Compound	Space group	Method	Volume [Å³ per atom]
tetragonal YOBr	P4/nmm	r2SCAN	21
monoclinic LuLaSe2S	P21/m	r2SCAN	26
cubic PaKO3	Pm-3m	r2SCAN	17
orthorhombic CrAgO4	Cmcm	r2SCAN+U	14